Computed values

We ran RPBE on r2SCAN geometries on vacancy-mediated migration of germanium in tetragonal Ru2Al3 [I4/mmm] (on Al's site, paired with a vacancy of Al) (remark: not checked against measurements; an upper bound; activation energies built on it missed their lab check) and found that its migration barrier within the (001) plane is 0.87 eV, its E_m (3D), upper bound is 3.08 eV and its highest saddle-point energy for solute jumps, relative to the most stable solute–vacancy pair is 0.81 eV.

We ran RPBE on r2SCAN geometries on vacancy-mediated migration of indium in cubic PtAl2 [Fm-3m] (on Al's site, paired with a vacancy of Al) (remark: not checked against measurements; activation energies built on it missed their lab check) and found that its migration barrier in all three dimensions is 0.89 eV and its highest saddle-point energy for solute jumps, relative to the most stable solute–vacancy pair is 0.61 eV.

We ran r²SCAN on Ag migration by the interstitial mechanism in zinc-blende ZnS [F-43m] (path: the lowest for long-range travel, charge +1) (remark: an unconfirmed saddle; not checked against measurements) and found that its migration barrier is 0.27 eV.

We ran RPBE on r2SCAN geometries on Hf migration by the vacancy mechanism in HfC [Fm-3m] (self-diffusion) (remark: not checked against measurements; a lower path may be missing; activation energies built on it missed their lab check) and found that its migration barrier in all three dimensions is 4.68 eV.

We ran optB86b-vdW on r2SCAN geometries on migration of the iridium interstitial in hexagonal Hf [P6_3/mmc] (remark: not checked against measurements; a lower path may be missing; activation energies built on it missed their lab check) and found that its migration barrier in all three dimensions is 0.22 eV.

We ran GGA-PBEsol on diffusion of the pair of substitutional Cu and a vacancy on Ta sites along the (10-12) twin boundary in WC-type TaN (remark: not checked against measurements; the defect probably lies lower away from the boundary) and found that its ΔE_m ([1-210]) is 3.50 eV and its ΔE_m ([10-1-1]) is 4.74 eV.

We ran RPBE on diffusion of the pair of substitutional Cl and a vacancy on Al sites in bulk CsCl-type IrAl (remark: not checked against measurements) and found that its migration energy is 2.16 eV.

When vacancy-mediated migration of cadmium in tetragonal MoSi2 [I4/mmm] (on Si's site, paired with a vacancy of Si) is calculated with r²SCAN (remark: not checked against measurements; activation energies built on it missed their lab check), the migration barrier within the (001) plane is 0.82 eV, the E_m (3D), upper bound is 1.78 eV and the highest saddle-point energy for solute jumps, relative to the most stable solute–vacancy pair is 0.37 eV.

When vacancy-mediated migration of cadmium in cubic TaC [Fm-3m] (on C's site, paired with a vacancy of C) is calculated with RPBE on r2SCAN geometries (remark: not checked against measurements; activation energies built on it missed their lab check), the migration barrier in all three dimensions is 2.91 eV and the highest saddle-point energy for solute jumps, relative to the most stable solute–vacancy pair is 2.83 eV.

When Re migration by the vacancy mechanism in CuAl2 [I4/mcm] (on Al's site, paired with a vacancy of Al) is calculated with optB86b-vdW on r2SCAN geometries (remark: not checked against measurements; activation energies built on it missed their lab check), the migration barrier within the (110) plane is 1.16 eV, the E_m (3D), upper bound is 1.25 eV and the highest saddle-point energy for solute jumps, relative to the most stable solute–vacancy pair is 1.16 eV.

When Ca migration by the vacancy mechanism in Ti3SiC2 [P63/mmc] (on Si's site, paired with a vacancy of Si) is calculated with PBEsol on r2SCAN geometries (remark: not checked against measurements; activation energies built on it missed their lab check), the migration barrier within the (001) plane is 0.99 eV and the highest saddle-point energy for solute jumps, relative to the most stable solute–vacancy pair is 0.79 eV.

When diffusion of the interstitial H along the coincidence interface of Si-terminated CoSi2(111) with bcc Ta(110) (matched at 5:8 surface cells, rotated by 24.7°, Ta strained by 0.5% and -1.5%) is calculated with RPBE (remark: the same calculation in r2SCAN missed its lab check; an idealized interface; the defect probably lies lower away from the interface), the ΔE_m ([-101]) is 0.27 eV, the ΔE_m ([1-21]) is 0.27 eV, the excess migration barrier over bulk for the easiest direction is 0.06 eV and the migration barrier in the easiest direction minus the bulk's, plus the segregation energy is -0.90 eV.